Simulation summary

According to TASK, near-interfacial O_i defect in an a-Al$_{2}$O$_{3}$/a-InGa$_{3}$Zn$_{2}$O$_{8}$ stack (depth of 1.6 Å in amorphous InGa$_{3}$Zn$_{2}$O$_{8}$ from interface 2, 1 O neighbor(s) in charge state +2, 2 Ga and 1 Zn neighbor(s) in charge state -2) (remark: one site in one model; the glass itself may hold the carrier; the same calculation in HSE06 missed its lab check) has an E$_{t}$ − E$_{v}$ (+1/0), a-InGa$_{3}$Zn$_{2}$O$_{8}$ of 0.54 eV.